Simulation summary

We ran rev-vdW-DF2//r²SCAN+rVV10 on HfI4 adsorbed on H-terminated Si(111), with one H on each top Si atom (0.87 intact molecules per nm²) (remark: not checked against measurements) and found that its adsorbate binding energy Eb (more negative = stronger binding) is -0.43 eV.